Computed values

[r²SCAN+rVV10] AuCeKS3 in Cmcm, No. 63: field gradient Vzz (Au) = -18.1 ×10²¹ V/m², field gradient's asymmetry (Au) = 0.25, quadrupole coupling size (Au) = 240 MHz, highest NQR line (Au) = 121 MHz
[r2SCAN] B10PtY2 in Pbam, No. 55: field gradient Vzz (Pt) = -6.57 ×10²¹ V/m², field gradient's asymmetry (Pt) = 0.84